Simulation summary

Compound & Space group & System & Method & Density of states within about 0.2 eV of the Fermi energy [states/eV per atom] \\
\hline
monoclinic AuGaGe4Sb4 & No. 3 & pressurized to 3 GPa & HSE06 & 0.361 \\